compound & space group & functional & calculated bandgap [eV] \\
\hline
LuScIn₂N₄ & Cm, no. 8 & r²SCAN & 1.7 \\